With r²SCAN+rVV10, we obtain for Mg₂Al₂Po₅ (P3̄m1) a cell volume per atom of 32.6 Å3/atom.